First-principles data

LiCuZrS3 (Cmcm) by r2SCAN, of the electrons alone, at long wavelengths → linear birefringence 0.747, refractive index 2.962
CsLiCl₂ (P4/nmm) by r2SCAN, of the electrons alone, at long wavelengths → linear birefringence 0.017, refractive index 1.608